Calculated properties

PBE run on ordered In0.5Al0.5P0.5Sb0.5 (space group #160), +3% (0001) biaxial strain finished: lattice constant a = 4.387 Å, lattice constant c = 20.97 Å, density = 4.198 g/cm³, mean distance to the nearest neighbour = 2.610 Å, shortest distance from P to its first shell of neighbours = 2.582 Å, longest distance from P to its first shell of neighbours = 2.603 Å